DFT results

At the MACE-MPA-0 (machine-learned potential) level, W4VN5 [P-6m2] shows a bulk modulus K of 441 GPa.
At the PET-MAD-S 1.6 (machine-learned potential) level, Al₂Hf₄CB [P3̄m1] shows a bulk modulus K of 112 GPa.
According to DFT (PBEsol), Zn2LaS3 [P-3m1] has a bulk modulus K of 83 GPa.
At the DFT (PBEsol) level, Pd₂NiTi₃Ge₃ [Amm2] shows a bulk modulus K of 171 GPa.
According to r2SCAN meta-GGA, ScSnRbF₆ [P1] (remark: doubtful) has a bulk modulus K of 20 GPa.
According to Stillinger-Weber (force field), Cd₃HgS₃Se [R3m] has a bulk modulus K of 60 GPa.
According to DFT (PBEsol), SrSnSb2O8 [C2/m] has a bulk modulus K of 40 GPa.
At the DFT (PBEsol) level, Cu₂GaYTe₄ [P2/m] shows a bulk modulus K of 43 GPa.
According to DFT (PBEsol), Ga₂In₅N₇ [I4̄m2] has a bulk modulus K of 147 GPa.
According to DFT (PBEsol), ZnLuAg [P6̄2m] has a bulk modulus K of 90 GPa.
According to HSE06 hybrid DFT, Al₆Hf₂Y [P6/mmm] has a bulk modulus K of 104 GPa.
According to PET-MAD-S 1.6 (machine-learned potential), PbGeSeTe [R3m] has a bulk modulus K of 28 GPa.
At the HSE06 hybrid DFT level, Ag₄CaP₂ [Cmmm] shows a bulk modulus K of 81 GPa.
According to DFT-LDA, Sc4Sb3As [Pm-3m] has a bulk modulus K of 81 GPa.
At the DFT (PBEsol) level, Mg4HgO5 [I4/m] shows a bulk modulus K of 148 GPa.
According to PET-OMat-S (machine-learned potential), AlCuNi₂ [P4/mmm] has a bulk modulus K of 170 GPa.
At the Stillinger-Weber (force field) level, Zn₂Cd₄Se₃STe₂ [C2] shows a bulk modulus K of 57 GPa.
According to HSE06 hybrid DFT, AgYTe₂ [P3̄m1] has a bulk modulus K of 49 GPa.
According to PET-OMat-S (machine-learned potential), Na2CuAg3Cl6 [C2] has a bulk modulus K of 26 GPa.
According to DFT (PBEsol), BaSnF4 [P4/mmm] has a bulk modulus K of 70 GPa.
According to DFT (PBEsol), B₄AsP₃ [P6₃mc] has a bulk modulus K of 163 GPa.
At the PET-OMAD-S (machine-learned potential) level, ZnCu₂Hf [Fm3̄m] shows a bulk modulus K of 133 GPa.
At the PET-OMAD-S (machine-learned potential) level, Mo₃TaCN [Imm2] shows a bulk modulus K of 263 GPa.
According to HSE06 hybrid DFT, CuNiY₂C [P4/mmm] has a bulk modulus K of 106 GPa.